According to HSE06 (partly with r²SCAN force constants) + T-matrix and Boltzmann transport, Sb on Al's site in alpha-Al2O3 (R-3c) (charge -2, Sb relaxed off the site, no free-carrier scattering, averaged over directions) (remark: the same calculation in r2SCAN missed its lab check on dopants that give free carriers; the defect's scattering is probably a little low; may not be converged in the phonon mesh; the change in the bonds probably reaches beyond the atoms calculated) has a phonon thermal conductivity at 300 K and a defect density of 1 × 10¹⁷ cm⁻³ of 37.3 W m-1 K-1, a lattice thermal conductivity κ$_{L}$ (300 K, 1e18 defects/cm³) of 36.9 W m-1 K-1, a phononic thermal conductivity at 300 K with 1 × 10¹⁹ defects per cubic centimetre of 33.9 W m-1 K-1, a k$_{ph}$ (300 K, defect conc. 1e20 cm⁻³) of 22.5 W m-1 K-1 and a lattice part of the thermal conductivity at 300 K with 1 × 10²¹ defects per cm³ of 9.56 W m-1 K-1.
At the r²SCAN+rVV10 level, the reaction Si2H6(g) → Si2H5* + H* (dissociative adsorption) at two neighbouring top atoms (bare Si and bare Si) on otherwise H-covered Si(111) (1.15 nm² cell) (remark: not checked against measurements) shows an energy of adsorption before reaction, with negative values for bound states of -0.28 eV and an E$_{rxn}$ (product vs. separated reactants) of -2.61 eV.
According to PBEsol, polar orthorhombic (Pca21) HfO2 with Mg on 6.25% of the cation sites and compensating vacancies on 3.12% of the O sites (stress-free, one quasi-random Hf30Mg2O62 cell, uniform polarization reversal with oxygen crossing the cation planes, through Pbcm) (remark: not checked against measurements) has an energy barrier to polarisation reversal, ΔE$_{b}$ of 165.3 meV per formula unit, an energy difference between the reversed and initial states at fixed dopant positions of 17.5 meV per formula unit and a P$_{s}$ along c (ΔP/2) of 68.9 μC cm⁻².
At the a collision-limit estimate on CCSD(T)//PBE0-D3(BJ) level, the gas-phase reaction GaCl2Br → GaClBr + Cl (remark: not checked against measurements) shows an upper bound on log10(k∞/s⁻¹) at 200 °C of -26.9, an upper bound on log10(k∞/s⁻¹) at 300 °C of -19.2 and an upper bound on log10(k∞/s⁻¹) at 400 °C of -13.8.
According to transition-state theory on rev-vdW-DF2//r²SCAN+rVV10, the reaction O-H* + SiH3Me → O-SiH2Me* + H2 (SiH3Me = methylsilane) on amorphous HfO2 with 6.7 OH per nm² (1.19 nm² cell, gas at 10 Pa) (remark: not checked against measurements; one patch of a glass that a learned potential made; other bonds change too) has a common logarithm of k$_{des}$ in s⁻¹ for the volatile product at 250 °C of 12.9.
At the transition-state theory on RPBE//r²SCAN+rVV10 level, the etch step *AuF2 + *F → AuF3(g) (the Au is an adatom, and takes F from the terrace) on Au(111) with a terrace F coverage of 0.9 nm⁻² (1.16 nm² cell) (remark: not checked against measurements; the products lie above the transition state) shows a log10 of the rate constant for crossing the barrier (in s⁻¹) at 25 °C of 1.4, a log10 of the rate constant for crossing the barrier (in s⁻¹) at 250 °C of 6.1 and a log10 of the rate constant for crossing the barrier (in s⁻¹) at 600 °C of 8.6.
According to r²SCAN+rVV10//rev-vdW-DF2, the iridium acetylacetonate complex Ir(acac)3 adsorbed on Ir(211) (acac: acetylacetonate) (remark: the same calculation in rev-vdW-DF2 missed its lab check) has a ΔE$_{ads}$ (negative for stable adsorption) of -3.99 eV and a formation energy relative to Ir(s), CH$_{4}$(g), H$_{2}$O(g) and H$_{2}$(g) of 15.33 eV.
According to one-shot HSE06 on r²SCAN+rVV10 orbitals and geometries, a free-standing (100) film of 6 cation layers cut from rutile (P42/mnm) TiO2 (2×2 cell, with 3 HCl taken up on each face per 54 Å² cell) (remark: not checked against measurements; sensitive to the arrangement of H; one-shot gaps come out too wide in this compound; the k-mesh can miss a band edge) has an electron affinity (EA) at the higher-vacuum-level face of 5.03 eV, a lower-vacuum-level-side electron affinity of 4.97 eV and a calculated bandgap (counting any surface states) of 3.63 eV.
According to CCSD(T)//ωB97X-D3(BJ), the gas-phase dissociative ionization e⁻ + TeMe2 → TeMe⁺ + CH3 + 2 e⁻ (remark: not checked against measurements) has a thermodynamic threshold energy at 0 K of 10.52 eV.
According to HSE06 + Boltzmann transport with a constant mean free path, orthorhombic Lu$_{5}$Au$_{2}$Te$_{2}$ (Cmce) (r2SCAN structure, axes b < c < a) (remark: not checked against measurements; without dispersion, so weakly bound layers or chains may lie too far apart) has a transverse orbital magnetoresistance Δρ/ρ at Bλ = 100 T nm (averaged over three axes) of 3.7 %, a transverse orbital magnetoresistance Δρ/ρ at Bλ = 1000 T nm (averaged over three axes) of 94 %, a longitudinal orbital magnetoresistance Δρ/ρ at Bℓ = 100 T nm, averaged over three axes of 1.8 % and a longitudinal orbital magnetoresistance Δρ/ρ at Bℓ = 1000 T nm, averaged over three axes of 29 %.
At the rev-vdW-DF2 level, the reaction CHCHCHCHCHC* → CHCCHCHCHC* + H* on Ru/Si-terminated CsCl-type RuSi(110) (remark: the barrier may be too low, as DFT didn't follow the whole path) shows a carbon-hydrogen distance in the activated complex (bond being broken) of 1.63 Å, an abs(ν$_{imag}$) at the TS, rigid slab of 706 cm⁻¹, a Q$_{ads}$^TS (Bader, net) of -1.77 e and a ΔZPE‡ (forward) of -0.13 eV.
According to HSE06-D3(BJ)//r²SCAN+rVV10, tricarbonyl(1,3-cyclohexadiene)ruthenium adsorbed on model SiOCH: methylated a-SiO$_{2}$, 2.8 Si-CH$_{3}$ nm⁻², 1.4 OH nm⁻² (1.45 nm² cell) (remark: not checked against measurements; one patch of a glass that a learned potential made; the slab may have a lower form) has an energy change on adsorption of the intact molecule (negative if bound) of -0.74 eV.
According to harmonic transition-state theory on r²SCAN+rVV10//rev-vdW-DF2, MoO$_{2}$Cl$_{2}$* → MoO$_{2}$Cl* + Cl* on Mo(110) (remark: the same calculation in rev-vdW-DF2 missed its lab check on barriers; it probably has a faster way to split) has a 200 °C forward rate constant, log10(k/s⁻¹) of 7.1, a 300 °C forward rate constant, log10(k/s⁻¹) of 8.1, a 400 °C forward rate constant, log10(k/s⁻¹) of 8.7, a log10 k$_{b}$ (s⁻¹ per site, unit coverages) at 300 °C of 4.4 and a log10 of the reaction probability per gas-surface collision at 300 °C of 0.0.
According to r2SCAN, an O atom (bonded to 1 In, 1 Ga and 1 Zn; 3.41 Å from the defect) at interstitial H (charge -1; as a hydroxyl; nearest metals In at 2.7 Å, In at 2.8 Å, In at 2.8 Å, Ga at 2.9 Å and Zn at 3.3 Å) in a-InGaZnO (In:Ga:Zn = 3:1:2) (remark: such values missed their lab check; a learned potential made the glass; it may ionize in a larger cell; metals trap two of the electrons, and in HSE06 such forms are almost never as stable as charge +1) has a ¹⁷O quadrupole coupling C_Q (eQV_zz/h) of 6.34 MHz and an EFG asymmetry parameter η of 0.56.
According to ωB97M-V/C-PCM//B3LYP-D4, the aqueous cleavage of the Ge-O bond of GeH(GeH3)2-OH (a cluster model of germanium) by F⁻ (3 further explicit waters, etchant at 1 mol/L, associative path) (remark: this method missed its lab check; the change with temperature is unreliable; rough, as its top isn't a saddle) has a per-bond log10 TST rate (rate in s⁻¹) for 1 M etchant at T = 80 °C of -2.5.
At the rev-vdW-DF2 with HSE06 band edges level, a Cu interstitial in 2H-WSe$_{2}$ (P6$_{3}$/mmc) (with the pure elements as reservoirs) (remark: a lower state may be missing; not checked against measurements) shows a defect formation enthalpy with the Fermi energy at midgap of 1.52 eV and an energetically most favorable charge state, Fermi level halfway between VBM and CBM of 1 e.
At the r²SCAN+rVV10 level, a surface Ti atom (bonded to H and 8 Si; level with the adsorbate-free surface's top heavy atom) beside reacted SiHMe3 (split into C3H9Si (on Si and Ti) and H (on Si and Ti)) on clean C54 TiSi$_{2}$(001) surface (coverage 0.64 per nm²) (remark: the thin slab distorts; the surface is metastable, as it has a lower form; other products may be lower) shows an internuclear distance of the titanium-hydrogen bond of 1.96 Å, a length of the shortest titanium–silicon bond of 2.55 Å and a largest bond length d(Ti–Si) of 2.95 Å.
At the HSE06 level, Hf on Ga's site in wurtzite GaN (P63mc) (in its lowest form at each charge) (remark: not checked against measurements) shows a trace of the relaxation volume tensor for q = +1, E$_{F}$ at the VBM of 7.3 Å³, a relaxation volume for q = +1, E$_{F}$ at the CBM of 13.4 Å³, a rate of change of the formation energy with equibiaxial tensile strain in (001), charge +1, Fermi level at the top of the valence band of -196 meV/% and a formation energy change per unit tensile strain under [100] uniaxial stress, q = +1, E$_{F}$ at the valence band maximum of -67 meV/%.
At the CCSD(T)//ωB97X-D3(BJ) level, the gas-phase ion-pair formation e⁻ + Ru(acac) → Ru⁺ + acac⁻ + e⁻ (acac: acetylacetonato) (remark: not checked against measurements; a ground state's spin is unsure; an atom's spin-orbit lowering may be too small) shows a thermodynamic threshold energy at 0 K of 7.78 eV.
According to rev-vdW-DF2 on r²SCAN+rVV10 geometries, the reaction Si-CH3 + HF → Si-F + CH4 of one molecule with one Si-CH3 bond in hydrogenated amorphous silicon carbonitride (SiCN:H) with 39% H (modelled as Si36N22C28H54) (at the bond with the lowest transition state found) (remark: barely checked against measurements; the glass is a bond-switching model; probably about 0.2 eV too low, to judge by coupled cluster on molecules) has an E$_{a}$ (from the molecule's lowest state next to the bond) of 1.70 eV.
According to PBEsol, tetragonal P42/nmc ZrO$_{2}$ with Lu and Nb substituting 3.12% and 3.12% of the cations, respectively (stress-free, one quasi-random Zr30LuNbO64 cell) (remark: not checked against measurements) has a tr(ε$_{∞}$)/3 of 5.59.
According to r²SCAN+rVV10 with PBEsol's Born charges and ε∞, RP-phase Sr$_{5}$Ti$_{4}$O$_{13}$ ((001) film clamped to the lattice of SrMoO3, space group Cmc21, the ideal Ruddlesden-Popper cell's axes a ≤ b, single domain at 0 K and fixed strain) (remark: this method missed its lab check; the cell is polar, so this may be a frozen ferroelectric's response) has a smallest eigenvalue of the static dielectric tensor of 36.0, a middle eigenvalue of the static dielectric tensor of 73.2 and a static relative permittivity ε$_{r}$ (maximum principal value) of 130.
At the DD-r²SCAN level, the complex formed by Li at the Zn position and Ga on the Zn site in monoclinic InGaZnO$_{4}$ (P2/m) (with its cations ordered, in its lowest form at each charge) (remark: not checked against measurements) shows a relaxation volume of the defect with charge 0 of -4.5 Å³, a slope of the defect formation energy versus biaxial strain in the (001) plane (tensile positive) for charge state 0 of 40 meV/% and a dE_f/dε (uniaxial stress ∥ [100], tensile ε > 0, q = 0) of 15 meV/%.
At the rev-vdW-DF2 level, an ordered monolayer of the phosphonic acid C8H19O3P (R-PO(OH)2 → RPO3* + H2, R = octyl) on clean W(110) (3.54 molecules per nm², 1 per cell) (remark: this kind of calculation missed its lab check; such changes were mostly too negative) shows a work function difference (coated minus uncoated) of -1.63 eV.